Relaxed structures from a DFT study of Ruddlesden-Popper Sr5Ti4O13 with 2 Zr for Ti in 2 formula units; lowest arrangement found, stress-free

They can include metastable forms, forms that only their symmetry keeps from distorting, and reference structures, such as a clean host or a free molecule. Many lattices were held, and may come from another functional. Learned potentials proposed many of the starting structures, and made any amorphous part.

A crystal, started in the Ruddlesden–Popper n = 4 structure (Sr5Ti3ZrO13), loosely relaxed in PBEsol with the lattice free:
{"group": "C2/c", "cell": {"a": 5.547, "b": 36.394, "c": 5.547, "beta": 90.0}, "sites": [["O", "4e", 0, 0.031, 0.75], ["O", "4e", 0, 0.139, 0.75], ["O", "4e", 0, 0.2482, 0.75], ["O", "4e", 0, 0.3624, 0.75], ["O", "4e", 0, 0.4693, 0.75], ["O", "8f", 0.1905, 0.1939, 0.0433], ["O", "8f", 0.2067, 0.3061, 0.4405], ["O", "8f", 0.2456, 0.0848, 0.496], ["O", "8f", 0.2461, 0.4151, 0.0043], ["Sr", "4e", 0, 0.0366, 0.25], ["Sr", "4e", 0, 0.1381, 0.25], ["Sr", "4e", 0, 0.25, 0.25], ["Sr", "4e", 0, 0.3619, 0.25], ["Sr", "4e", 0, 0.4633, 0.25], ["Ti", "4e", 0, 0.0842, 0.75], ["Ti", "4e", 0, 0.1932, 0.75], ["Ti", "4e", 0, 0.4163, 0.75], ["Zr", "4e", 0, 0.3052, 0.75]]}

A crystal, started in the Ruddlesden–Popper n = 4 structure (Sr5Ti3ZrO13), loosely relaxed in PBEsol with the lattice free:
{"group": "P2_1", "cell": {"a": 5.564, "b": 5.561, "c": 18.347, "beta": 98.7}, "sites": [["O", "2a", 0.0047, 0.7134, 0.6186], ["O", "2a", 0.011, 0.5041, 0.0622], ["O", "2a", 0.0968, 0.1984, 0.6188], ["O", "2a", 0.1613, 0.2539, 0.8257], ["O", "2a", 0.1642, 0.7541, 0.8257], ["O", "2a", 0.1649, 0.5061, 0.2781], ["O", "2a", 0.2169, 0.4964, 0.4964], ["O", "2a", 0.3276, 0.2477, 0.1652], ["O", "2a", 0.3369, 0.747, 0.1653], ["O", "2a", 0.3895, 0.5069, 0.7249], ["O", "2a", 0.3941, 0.7891, 0.3942], ["O", "2a", 0.4496, 0.5053, 0.9386], ["O", "2a", 0.4847, 0.3057, 0.3944], ["Sr", "2a", 0.031, 0.9921, 0.0731], ["Sr", "2a", 0.1397, 0.9892, 0.2766], ["Sr", "2a", 0.25, 0.0167, 0.4999], ["Sr", "2a", 0.3636, 0.991, 0.7235], ["Sr", "2a", 0.4574, 0.9916, 0.9266], ["Ti", "2a", 0.0851, 0.4883, 0.1684], ["Ti", "2a", 0.1922, 0.5021, 0.3862], ["Ti", "2a", 0.4169, 0.4883, 0.8324], ["Zr", "2a", 0.3046, 0.5028, 0.6105]]}

A crystal, started in the Ruddlesden–Popper n = 4 structure (Sr5Ti3ZrO13), loosely relaxed in PBEsol with the lattice free:
{"group": "C2", "cell": {"a": 36.344, "b": 5.555, "c": 5.556, "beta": 90.01}, "sites": [["O", "4c", 0.0307, 0.258, 0.2419], ["O", "4c", 0.0311, 0.7576, 0.7591], ["O", "4c", 0.0836, 0.5013, 0.5052], ["O", "4c", 0.0836, 0.0005, 0.4955], ["O", "4c", 0.0861, 0.5089, 0.0026], ["O", "4c", 0.0861, 0.0086, 0.9974], ["O", "4c", 0.1376, 0.2597, 0.2677], ["O", "4c", 0.139, 0.7585, 0.7333], ["O", "4c", 0.1916, 0.9496, 0.04], ["O", "4c", 0.1917, 0.465, 0.9433], ["O", "4c", 0.196, 0.0449, 0.5555], ["O", "4c", 0.1961, 0.5615, 0.4604], ["O", "4c", 0.2482, 0.7517, 0.7722], ["Sr", "4c", 0.0366, 0.7476, 0.246], ["Sr", "4c", 0.0367, 0.2479, 0.7536], ["Sr", "4c", 0.1382, 0.7473, 0.2516], ["Sr", "4c", 0.1382, 0.246, 0.7489], ["Sr", "4c", 0.25, 0.266, 0.7504], ["Ti", "4c", 0.0838, 0.2448, 0.2508], ["Ti", "4c", 0.0842, 0.7448, 0.7488], ["Ti", "4c", 0.1931, 0.7556, 0.7509], ["Zr", "4c", 0.1947, 0.2561, 0.2496]]}

A crystal, started in the Ruddlesden–Popper n = 4 structure (Sr5Ti3ZrO13), loosely relaxed in PBEsol with the lattice free:
{"group": "C2", "cell": {"a": 5.543, "b": 36.472, "c": 5.543, "beta": 90.0}, "sites": [["O", "2a", 0, 0.1054, 0], ["O", "2a", 0, 0.213, 0], ["O", "2a", 0, 0.7753, 0], ["O", "2a", 0, 0.8835, 0], ["O", "2a", 0, 0.9945, 0], ["O", "2b", 0, 0.2747, 0.5], ["O", "2b", 0, 0.3811, 0.5], ["O", "2b", 0, 0.494, 0.5], ["O", "2b", 0, 0.6069, 0.5], ["O", "2b", 0, 0.7138, 0.5], ["O", "4c", 0.1897, 0.9381, 0.7068], ["O", "4c", 0.19, 0.0501, 0.2932], ["O", "4c", 0.2068, 0.438, 0.8103], ["O", "4c", 0.2068, 0.5501, 0.19], ["O", "4c", 0.2453, 0.8289, 0.2542], ["O", "4c", 0.2454, 0.6593, 0.7535], ["O", "4c", 0.2458, 0.3288, 0.2453], ["O", "4c", 0.2466, 0.1593, 0.7456], ["Sr", "2a", 0, 0.2799, 0], ["Sr", "2a", 0, 0.3817, 0], ["Sr", "2a", 0, 0.494, 0], ["Sr", "2a", 0, 0.606, 0], ["Sr", "2a", 0, 0.7072, 0], ["Sr", "2b", 0, 0.106, 0.5], ["Sr", "2b", 0, 0.207, 0.5], ["Sr", "2b", 0, 0.7805, 0.5], ["Sr", "2b", 0, 0.8818, 0.5], ["Sr", "2b", 0, 0.994, 0.5], ["Ti", "2a", 0, 0.0481, 0], ["Ti", "2a", 0, 0.1587, 0], ["Ti", "2a", 0, 0.8279, 0], ["Ti", "2a", 0, 0.9372, 0], ["Ti", "2b", 0, 0.3272, 0.5], ["Ti", "2b", 0, 0.6609, 0.5], ["Zr", "2b", 0, 0.4376, 0.5], ["Zr", "2b", 0, 0.5507, 0.5]]}

A crystal, started in the Ruddlesden–Popper n = 4 structure (Sr5Ti3ZrO13), relaxed in LDA with the lattice free:
{"group": "Cc", "cell": {"a": 35.946, "b": 5.508, "c": 5.502, "beta": 90.11}, "sites": [["O", "4a", 0.0317, 0.2338, 0.4928], ["O", "4a", 0.0841, 0.4954, 0.7502], ["O", "4a", 0.0877, 0.0029, 0.2426], ["O", "4a", 0.1395, 0.2707, 0.4919], ["O", "4a", 0.1952, 0.074, 0.8203], ["O", "4a", 0.2002, 0.426, 0.172], ["O", "4a", 0.2558, 0.2265, 0.5009], ["O", "4a", 0.3072, 0.4894, 0.7586], ["O", "4a", 0.3118, 0.0121, 0.236], ["O", "4a", 0.3627, 0.2713, 0.5012], ["O", "4a", 0.414, 0.0002, 0.7479], ["O", "4a", 0.4178, 0.4987, 0.2463], ["O", "4a", 0.4702, 0.2329, 0.5002], ["Sr", "4a", 0.0375, 0.2455, 0.0002], ["Sr", "4a", 0.1387, 0.2522, 0.0032], ["Sr", "4a", 0.2572, 0.2471, 0.9888], ["Sr", "4a", 0.362, 0.2506, 0.9867], ["Sr", "4a", 0.4642, 0.2451, 0.993], ["Ti", "4a", 0.085, 0.2505, 0.5023], ["Ti", "4a", 0.3094, 0.2505, 0.4851], ["Ti", "4a", 0.417, 0.2507, 0.4898], ["Zr", "4a", 0.1976, 0.25, 0.4961]]}

A crystal, started in the Ruddlesden–Popper n = 4 structure (Sr5Ti3ZrO13), relaxed in PBEsol with the lattice free:
{"group": "Pc", "cell": {"a": 18.334, "b": 5.561, "c": 5.564, "beta": 98.62}, "sites": [["O", "2a", 0.0084, 0.2684, 0.4991], ["O", "2a", 0.1123, 0.0118, 0.2904], ["O", "2a", 0.1191, 0.4857, 0.8199], ["O", "2a", 0.2222, 0.2359, 0.6041], ["O", "2a", 0.3267, 0.4999, 0.91], ["O", "2a", 0.3309, 0.0021, 0.9147], ["O", "2a", 0.437, 0.2575, 0.7129], ["O", "2a", 0.5607, 0.2579, 0.287], ["O", "2a", 0.6666, 0.0053, 0.0818], ["O", "2a", 0.6711, 0.4973, 0.5925], ["O", "2a", 0.7761, 0.2345, 0.3947], ["O", "2a", 0.8883, 0.4286, 0.1241], ["O", "2a", 0.8964, 0.0715, 0.7709], ["Sr", "2a", 0.0108, 0.2526, 0.0151], ["Sr", "2a", 0.2207, 0.25, 0.1243], ["Sr", "2a", 0.4252, 0.2536, 0.2191], ["Sr", "2a", 0.5722, 0.2535, 0.7814], ["Sr", "2a", 0.7749, 0.2486, 0.881], ["Ti", "2a", 0.1156, 0.2493, 0.5744], ["Ti", "2a", 0.3308, 0.2489, 0.677], ["Ti", "2a", 0.6672, 0.2491, 0.325], ["Zr", "2a", 0.8921, 0.25, 0.4473]]}

A crystal, started in the Ruddlesden–Popper n = 4 structure (Sr5Ti3ZrO13), relaxed in PBEsol with the lattice free:
{"group": "Cc", "cell": {"a": 36.275, "b": 5.558, "c": 5.559, "beta": 90.04}, "sites": [["O", "4a", 0.033, 0.2396, 0.5063], ["O", "4a", 0.086, 0.4995, 0.7553], ["O", "4a", 0.0882, 0.0023, 0.2528], ["O", "4a", 0.1404, 0.2621, 0.5079], ["O", "4a", 0.1925, 0.0114, 0.7681], ["O", "4a", 0.1949, 0.4874, 0.2442], ["O", "4a", 0.2474, 0.2373, 0.5054], ["O", "4a", 0.3041, 0.4281, 0.8236], ["O", "4a", 0.3067, 0.0722, 0.1796], ["O", "4a", 0.3635, 0.2618, 0.5063], ["O", "4a", 0.4161, 0.003, 0.757], ["O", "4a", 0.4182, 0.4947, 0.2486], ["O", "4a", 0.4712, 0.2401, 0.5062], ["Sr", "4a", 0.0389, 0.2469, 0.9968], ["Sr", "4a", 0.1411, 0.2516, 0.9936], ["Sr", "4a", 0.246, 0.2483, 0.998], ["Sr", "4a", 0.3641, 0.2513, 0.9955], ["Sr", "4a", 0.4654, 0.2472, 0.9962], ["Ti", "4a", 0.0861, 0.2503, 0.4932], ["Ti", "4a", 0.1937, 0.2493, 0.49], ["Ti", "4a", 0.418, 0.2502, 0.4932], ["Zr", "4a", 0.3055, 0.2501, 0.5009]]}

A crystal, started in the Ruddlesden–Popper n = 4 structure (26 O, 10 Sr, 6 Ti and 2 Zr atoms), relaxed in PBEsol with the lattice free:
44
Lattice="3.9302 3.9384 0.0019 3.9261 -3.9343 -0.0043 -1.9597 -1.9836 -18.1281" pbc="T T T"
O 2.048 -1.955 -17.977
O 5.781 -2.038 -17.978
Sr 3.93 -3.891 -17.928
Sr 3.923 0.02 -17.934
O 2.035 -3.96 -16.074
O -0.022 -2.076 -16.116
Ti 1.985 -1.903 -16.031
Ti 5.919 -1.905 -16.039
O 1.851 -0.024 -15.992
O 3.905 -1.888 -15.946
Sr 3.932 -3.882 -14.128
O 1.863 -2.042 -14.101
Sr 3.94 0.053 -14.129
O 2.024 1.974 -14.098
O 3.911 -1.984 -12.233
O 1.96 -0.018 -12.204
O 1.942 -3.954 -12.134
O -0.016 -1.97 -12.102
Ti 1.971 -1.923 -12.133
Ti 5.906 -1.92 -12.132
Sr 3.937 -3.892 -10.424
Sr 3.92 0.005 -10.418
O 2.008 -1.953 -10.207
O 5.814 -2.031 -10.208
O 3.837 -3.951 -7.968
O 3.966 0.072 -7.965
Sr 1.962 -2.011 -7.756
Sr 1.986 1.967 -7.755
O 1.947 -0.025 -6.073
O 3.949 -1.95 -6.046
Ti 0.023 -0.038 -6.034
Ti 3.945 -0.037 -6.034
O 3.889 1.987 -5.962
O 5.874 0.039 -5.937
O 3.988 -3.858 -4.063
Sr 1.98 -1.988 -4.08
O 3.813 -0.014 -4.06
Sr 1.972 1.931 -4.081
O 5.881 -0.55 -2.052
Zr 3.918 -3.926 -1.961
Zr 3.919 0.009 -1.958
O 4.479 1.978 -1.998
O 3.354 -1.958 -1.911
O 1.952 0.572 -1.849

A crystal, started in the Ruddlesden–Popper n = 4 structure (Sr5Ti3ZrO13), relaxed in r2SCAN+rVV10 with the lattice free:
{"group": "Pc", "cell": {"a": 18.41, "b": 5.563, "c": 5.565, "beta": 98.65}, "sites": [["O", "2a", 0.0086, 0.256, 0.5018], ["O", "2a", 0.1147, 0.0086, 0.2955], ["O", "2a", 0.1168, 0.4896, 0.8156], ["O", "2a", 0.2221, 0.246, 0.6072], ["O", "2a", 0.3279, 0.5, 0.4119], ["O", "2a", 0.3291, 0.0016, 0.9143], ["O", "2a", 0.4366, 0.2518, 0.7159], ["O", "2a", 0.5609, 0.2522, 0.2832], ["O", "2a", 0.6683, 0.0039, 0.0826], ["O", "2a", 0.6697, 0.497, 0.5903], ["O", "2a", 0.7761, 0.2451, 0.3909], ["O", "2a", 0.8911, 0.4288, 0.1256], ["O", "2a", 0.8939, 0.0714, 0.7695], ["Sr", "2a", 0.0112, 0.2507, 0.0118], ["Sr", "2a", 0.2208, 0.2502, 0.1188], ["Sr", "2a", 0.4254, 0.2508, 0.2169], ["Sr", "2a", 0.572, 0.2509, 0.7856], ["Sr", "2a", 0.7748, 0.2497, 0.8864], ["Ti", "2a", 0.1156, 0.2496, 0.5701], ["Ti", "2a", 0.3305, 0.2497, 0.6733], ["Ti", "2a", 0.6674, 0.2497, 0.3317], ["Zr", "2a", 0.8922, 0.25, 0.4476]]}
